β-tridymite silicon dioxide in No. 194, -1% strain applied along the [11̄00] axis by DFT-PBEsol => elastic strain energy 0.784 meV atom⁻¹, σ_uniaxial (tensile > 0) -1.477 GPa
ordered Ba₀.₅Sr₀.₅TiO₃ in No. 225 by DFT-PBEsol => lowest zone-center optical phonon frequency (negative if imaginary) -133.2 cm⁻¹
BAl₃As₄ in No. 38 by PET-OMat-S+D3(BJ) (machine-learned potential) => atomic volume 20 Å^3/atom
ZrNbCN in No. 160 by DFT-PBE => atomic volume 12 Å^3/atom